| formula | space group | case | theory | average DOS within approximately ±0.2 eV of the Fermi level [states/eV per atom] | E(ε) − E(0) [meV/atom] | average in-plane stress (σxx + σyy)/2 (tensile > 0) [GPa] |
|---|---|---|---|---|---|---|
| ZrTa4C5 | C2/m | +2.4% (001) biaxial strain | PBEsol | 0.302 | 27.25 | 15.39 |